Computed values

formula	space group	system	method	remark	result
antipolar orthorhombic (Pbca) Hf0.5Zr0.5O2 with Al on 6.25% of the cation sites and Cl on 3.12% of the anion sites	-	stress-free, one quasi-random Hf15Zr15Al2O62Cl2 cell	HSE06 on r2SCAN+rVV10 geometries	not checked against measurements	energy relative to the polar Pca21 phase 18.3 meV per formula unit
a Ge vacancy near the interface of HfO2 on Ge(001)	-	3.2 Å into the Ge from interface 1, the upper (001) face of Ge against HfO2, at a site bonded to 4 Ge	r2SCAN	one site in one model; includes a wider rearrangement of the stack; an unsure charge correction; the same calculation in HSE06 missed its lab check	effective correlation energy U (charge +3) 0.15 eV; effective correlation energy U (charge +2) 0.55 eV; effective correlation energy U (charge +1) 0.11 eV
V_O near the interface of orthorhombic HfO2 with its (100) face on amorphous SiO2	-	a-SiO2 side, 1.9 Å from interface 1, site with 2 Si nearest neighbors	HSE06	one site in one model; the defect moves or rebonds away from this site; not converged with the cell's size; this method missed its lab check; includes rebonding	mass-weighted displacement ΔQ between the charge states (+2/0) 27.4 amu^½ Å
reaction Al(CH3)2(Cp)* → Al(CH3)2* + (Cp)* on Al/Cu-terminated η2-CuAl(001) (axes b < c < a)	-	-	optB88-vdW//rev-vdW-DF2	the same calculation in rev-vdW-DF2 missed its lab check	activation barrier from the adsorbed reactant 0.08 eV; energy of the transition state relative to the gas-phase reactant -1.55 eV
interstitial Rh in amorphous TiO2	-	in the +3 charge state, mean over the most stable site of each cell	r2SCAN	a learned potential made the glass	Bader charge of Rh 1.40 e; net spin moment 0.0 μB
C diffusion in the fcc Cu matrix, away from grain boundaries	-	-	r2SCAN	this method missed its lab check	energy of the substitutional C above the most stable state of C there 1.00 eV; energy of the interstitial C above the most stable state of C there 0.00 eV
amorphous In2O3 (a-In2O3)	-	O atom (bonded to 4 In at 2.10 to 2.34 Å) (the lower in coupling of 2 such), defect-free quenched configuration #6	LAK on r2SCAN geometries	such values missed their lab check; a learned potential made the glass	quadrupole coupling C_Q of ¹⁷O -1.35 MHz
lone Ru adatom on biaxially stretched graphene (1.5% tensile strain)	-	-	transition-state theory on r2SCAN+rVV10	this method missed its lab check on barriers	rate per path of hopping in the easiest direction (25 °C) 4600 s⁻¹; rate per path of hopping in the easiest direction (100 °C) 360000 s⁻¹; rate per path of hopping in the easiest direction (250 °C) 5.1e+07 s⁻¹; rate per path of hopping in the easiest direction (400 °C) 8e+08 s⁻¹
α-quartz silicon(IV) oxide	P3_221	Ga_Si-Al_Si pair, charge -1, spin 1/2, about C1 symmetry, nucleus: Si with 4 O at 1.58 to 1.63 Å, 3.67 Å from the atom with the most spin	DD-PBE0 on HSE06 geometries	-	net spin on the atom (in its Voronoi cell) 0.000 electrons
gaseous YCl2(OtBu)⁺	-	doublet, cation of: (tert-butoxo)dichloroyttrium	ωB97X-D3(BJ)	-	zero-point energy 3.429 eV
h-boron nitride	P6_3/mmc	Si_B-Si_B pair, at the measured lattice, charge +1, spin 1/2, about C1 symmetry, nucleus: Si with 3 N at 1.69 to 1.71 Å, part of the defect and with the most spin	DD-PBE0 on HSE06 geometries	-	net spin on the atom (in its Voronoi cell) 0.597 electrons
bixbyite scandium(III) oxide	-	V_O-N_O pair, lowest formation energy configuration for each q	HSE06	the supercell may bias an open shell's anisotropy; not checked against measurements	lowest principal value of the elastic dipole (positive if it expands the crystal) (charge 0) 1.8 eV; middle principal value of the elastic dipole (positive if it expands the crystal) (charge 0) 2.8 eV; highest principal value of the elastic dipole (positive if it expands the crystal) (charge 0) 4.8 eV
titanium(III) nitride	Fm-3m	solute In atoms, rich limits from the elemental reference phases or the onset of spontaneous vacancy formation, neglecting secondary compound phases	PBEsol on r2SCAN geometries	the same calculation in r2SCAN missed its lab check; this route is in doubt	equilibrium activation energy of diffusion by N vacancies, from its most stable site (Ti-rich) 6.17 eV; equilibrium activation energy of diffusion by N vacancies, from its most stable site (N-rich) 13.79 eV
wurtzite AlN	P63mc	Zn on Al's site next to interstitial H, net spin 1 μB at charge -1 and 0 μB at charge -2	DD-r2SCAN + one-dimensional multiphonon theory with HSE06 coupling	one charge is never the lowest (negative U); the pair isn't bound at some charges; such values missed their lab check badly, and real capture can be far faster	direct multiphonon capture cross-section at 300 K (electron capture at charge -1) 6.8e-20 cm²
pristine Ge(001)(2×1)	-	band of the Ge-P stretch of PH2 bonded to Ge (one mode per cell) at the reacting site after the step PH3(g) → PH2* + H* (at the two atoms of one dimer (bare Ge and bare Ge)), cell covering 2.6 square nanometres	PBEsol	the product may have lower forms	mean length of the stretching bonds 2.344 Å
polar o-phase (Pca21) Hf0.5Zr0.5O2 (011) film with 8 layers of metal ions and vacuum on both sides	-	[001] polar axis, Hf and Zr on alternating atomic planes, adsorption of 4 H2O per face plus transfer of 1 H⁺ from the positive to the negative face in each 37 Å² cell	one-shot HSE06 on r2SCAN+rVV10 orbitals and geometries	not checked against measurements	surface energy (mean of both faces, relative to the crystal and free H2O at 0 K) -0.28 J/m²; energy relative to the bulk monoclinic (P21/c) phase and free H2O at 0 K -17.2 meV per cation